compound  system  functional  result
gaseous tBu-dad  name: 1,4-di-tert-butyl-1,4-diazabutadiene  ωB97X-D3(BJ)  net Hirshfeld charge on each CH3 fragment 0.02 e; Hirshfeld charge on each C atom that bears no H 0.03 e; Hirshfeld charge on each N atom -0.17 e; net Hirshfeld charge on each CH fragment 0.09 e
gaseous Me2SO2  name: dimethyl sulfone  ωB97X-D3(BJ)  net Hirshfeld charge on each CH3 fragment 0.09 e; Hirshfeld charge q(S) 0.47 e; Hirshfeld charge on each O atom -0.33 e
gaseous OiPr⁻  singlet, anion of: isopropoxyl radical  ωB97X-D3(BJ)  net Hirshfeld charge on each CH3 fragment -0.15 e; q_Hirshfeld(CH group) -0.12 e; Hirshfeld charge q(O) -0.57 e
gaseous NHSiMe3  name: trimethylsilylaminyl radical  ωB97X-D3(BJ)  net Hirshfeld charge on each CH3 fragment -0.08 e; Hirshfeld charge q(Si) 0.41 e; q_Hirshfeld(NH group) -0.17 e; lowest Hirshfeld spin population among the CH3 groups 0.00; Hirshfeld spin pop. per CH3 group (max) 0.03; Hirshfeld spin density on Si 0.07
gaseous Me2SO⁺  doublet, cation of: dimethyl sulfoxide  ωB97X-D3(BJ)  net Hirshfeld charge on each CH3 fragment 0.28 e; Hirshfeld charge q(S) 0.54 e; Hirshfeld charge q(O) -0.10 e; Hirshfeld spin per CH3 unit 0.08; Hirshfeld spin density on S 0.38; Hirshfeld spin density on O 0.46
gaseous Si2H5(NiPr2)⁺  doublet, cation of: (diisopropylamino)disilane  ωB97X-D3(BJ)  net Hirshfeld charge on each CH3 fragment 0.11 e; net Hirshfeld charge on each CH fragment 0.10 e; Hirshfeld charge q(N) -0.01 e; q_Hirshfeld(SiH2 group) 0.25 e; q_Hirshfeld(SiH3 group) 0.14 e; Hirshfeld spin per CH3 unit 0.04
gaseous HNEt2  name: diethylamine  ωB97X-D3(BJ)  net Hirshfeld charge on each CH3 fragment 0.01 e; net Hirshfeld charge on each CH2 fragment 0.04 e; q_Hirshfeld(NH group) -0.10 e
gaseous n-C5H12  name: pentane  ωB97X-D3(BJ)  net Hirshfeld charge on each CH3 fragment 0.00 e; net Hirshfeld charge on each CH2 fragment 0.00 e
gaseous Et2S2  name: diethyl disulfide  ωB97X-D3(BJ)  net Hirshfeld charge on each CH3 fragment 0.01 e; net Hirshfeld charge on each CH2 fragment 0.02 e; Hirshfeld charge on each S atom -0.03 e
gaseous NEt2  name: diethylaminyl radical  ωB97X-D3(BJ)  net Hirshfeld charge on each CH3 fragment 0.01 e; net Hirshfeld charge on each CH2 fragment 0.06 e; Hirshfeld charge q(N) -0.15 e; Hirshfeld spin per CH3 unit 0.01; Hirshfeld spin per CH2 unit 0.12; Hirshfeld spin density on N 0.75